Calculated properties

hybrid DFT (HSE06) gives Cr2Co (No. 227) a DOS near EF (about ±0.4 eV) of 0.560 states/eV per atom.
DFT-PBEsol gives Sc2Ti2GaGe (No. 99) (1 + 1 superlattice) an optical reflectivity at a wavelength of 589 nm of 53.11 %, a n(589 nm) of 2.917, an extinction coefficient κ (λ = 589 nm) of 3.089, a n(193 nm) of 1.760 and an extinction coefficient κ (λ = 193 nm) of 2.416.
mBEEF predicts that MoWAl10 (P321) (2 + 2 superlattice) has a formation energy of -0.2 eV per atom.
DFT-PBEsol predicts that Zr6Ga2CN (No. 38) (2 + 2 superlattice) has a formation energy of -1.0 eV per atom.
PET-OMat-S (machine-learned potential) gives In2TeSe (R3m) an average volume per atom of 29 A^3/atom.
MACE-MPA-0 (machine-learned potential) gives Nb2Ta2Co6AgIr (No. 160) (1 + 1 superlattice) a GH of 79.20 GPa, an E_Hill of 212.4 GPa, an elastic constant C11 of 368.9 GPa, an elastic constant C12 of 184.3 GPa, an elastic constant C13 of 159.6 GPa and an elastic constant C33 of 280.9 GPa.
BEEF-vdW predicts that Sc4CoZnGa2 (R-3m) has a DOS near EF (about ±0.4 eV) of 0.548 states/eV per atom, a spin polarisation in the vicinity of the Fermi level of 5.81 % and a maximum local spin moment of 1.103 μ_B.
DFT (LDA) gives ordered PdAl0.5Ga0.5 (No. 123) (2 + 2 superlattice) a formation energy of -0.8 eV per atom.
DFT-PBEsol gives MoCoNi2 (No. 123) an average volume per atom of 11 A^3/atom.
DFT (r2SCAN) gives TiCoRhSi (Cmmm) (2 + 2 superlattice) an average volume per atom of 13 A^3/atom.
DFT (LDA) gives Ba2Sr2Pt2AuZn (No. 187) (2 + 2 superlattice) a DOS near EF (about ±0.4 eV) of 0.679 states/eV per atom.
DFT (r2SCAN) gives Ti4GeBCP (No. 187) (2 + 2 superlattice) a ρ of 4.908 g cm⁻³, an average nearest-neighbor distance of 2.297 Å, a cell parameter a of 3.188 Å, a unit cell dimension c of 24.45 Å, a mean bond length at the C site for 6-fold coordination of 2.172 Å and a mean bond length at the B site for 6-fold coordination of 2.221 Å.
DFT-PBEsol predicts that Li2SiS3 (Cc) (remark: doubtful) has a direction-averaged hole mass mh (harmonic mean) of 1.983 m₀.
HSE12s gives a 2D slab of silicon(IV) sulfide (two layers, turned 180°, S over S) a conduction band minimum below the vacuum level of 4.9 eV.
DFT (LDA) gives Ti4WRu3 (No. 123) a DOS near EF (about ±0.4 eV) of 0.556 states/eV per atom.
BEEF-vdW predicts that ZrHf2Se (Cmcm) (remark: doubtful: it includes the strain energy of another functional's geometry) has a formation energy of -0.6 eV per atom.
DFT-PBEsol gives Zr3SiC (No. 63) an average volume per atom of 17 A^3/atom.
DFT (r2SCAN) gives tetragonal molybdenum monoboride a computed energy band gap of 0.0 eV. In experiments on MoB (I41/amd), the band gap is 0 eV (α, metallic, no gap).
PET-OMat-S (machine-learned potential) predicts that BaCoRhAs2 (No. 119) has an average volume per atom of 21 A^3/atom.
DFT (r2SCAN) gives Y4PdPtAl2 (No. 25) (1 + 1 superlattice) a mean bond length at the Pd site for 2-fold coordination of 2.683 Å.
TASK gives Rb2CuAuC4 (No. 123) (1 + 1 superlattice) an electron band mass of 0.44 m₀.
HSE06+D3(BJ) predicts that NbSe2H (No. 160) has a bulk modulus of 70 GPa.
vdW-DF3-opt2 gives TaTiRu2 (No. 51) (1 + 1 superlattice) a DOS near EF (about ±0.4 eV) of 0.741 states/eV per atom.
DFT-PBEsol predicts that SrRhNiBiSb (Pma2) (2 + 2 superlattice) has a formation energy of -0.5 eV per atom.
DFT-PBEsol gives ordered CaMg2Se1.5S1.5 (No. 10) (1 + 1 superlattice) (remark: doubtful) an electron band mass of 0.44 m₀.
rMS-RPBEl predicts that VPdAu (No. 47) (1 + 1 superlattice) has a DOS near EF (about ±0.4 eV) of 0.759 states/eV per atom.
PBEsol+DMFT gives CoNiPdInSb (No. 25) (1 + 1 superlattice) a largest long-lived d-shell local moment in the paramagnetic state of 0.307 μ_B, a maximum equal-time d-shell moment of 1.380 μ_B and a QP mass enhancement of 1.436.
WC gives cubic perovskite strontium metasilicate a computed energy band gap of 2.7 eV.
PBEsol+DMFT predicts that dinickel nitride (No. 58) has a largest long-lived d-shell local moment in the paramagnetic state of 0.133 μ_B, a maximum equal-time d-shell moment of 1.106 μ_B and a QP mass enhancement of 1.424.
DFT (LDA) predicts that HfTiSe3 (P21/m) has a DOS near EF (about ±0.4 eV) of 0.604 states/eV per atom.
DFT (LDA) gives TiV3 (No. 129) a DOS near EF (about ±0.4 eV) of 1.705 states/eV per atom.
DFT (r2SCAN) predicts that Sc2HfIn (No. 123) has a DOS near EF (about ±0.4 eV) of 0.909 states/eV per atom.